In the lab, unstrained SnS (orthorhombic, Pnma) shows a smallest direct gap of 1.3 eV. We ran RS-DDH on SnS (Pnma, orthorhombic) (+2.4% uniaxial strain along [001]) and found that its calculated lowest direct band-gap energy E_dir is 0.997 eV.
We ran GW (G₀W₀@r²SCAN) on YAlN2 (P3m1, trigonal) (-1.5% uniaxial strain along [1-100]) and found that its calculated lowest direct band-gap energy E_dir is 3.668 eV.